Crystal; Space group; System; Method; Result
Zr2TiN3; I4/mmm; (001) surface, 20.3 Å film; DFT (PBEsol); density of electronic states g(E) within roughly 0.2 eV on either side of the Fermi level 0.357 states/eV per atom
Fe2NiPt(110) slab; #47; film thickness 4.2 Å; PET-OMat-S (machine-learned potential); surface energy γ 1.85 J m⁻²
CsK3Cl4; R-3m; (11-20) surface, 9.2 Å film; WC; VBM depth below vacuum 5.45 eV
Co2C; Pnnm; (100) surface, 10.8 Å film; DFT-LDA; WF 4.98 eV